Calculated properties

DFT-r2SCAN predicts that C$_{6}$H$_{2}$Cl$_{2}$O$_{4}$ (space group P2$_{1}$/c) ((001) plane strained biaxially by +1%) has a directionally averaged hole effective mass (harmonic mean) of 3.264 m_e.

PBEsol+D3(BJ) predicts that C$_{22}$H$_{32}$Se$_{4}$ (space group P$\bar{1}$) (fixed C$_{22}$H$_{32}$S$_{4}$ cell) has a directionally averaged hole effective mass (harmonic mean) of 1.287 m_e.